{"compound": "Tm7S9", "space_group": "R-3", "method": "r²SCAN", "volume [Å³/atom]": 22}
{"compound": "bronze-phase titanium dioxide", "observed": "TiO2 (phase not stated): Young's modulus = 287 GPa (single crystal); TiO2 (rutile, P42/mnm): shear modulus = 115 GPa (isotropic average)", "method": "r²SCAN", "shear modulus [GPa]": 67, "Young's modulus [GPa]": 182}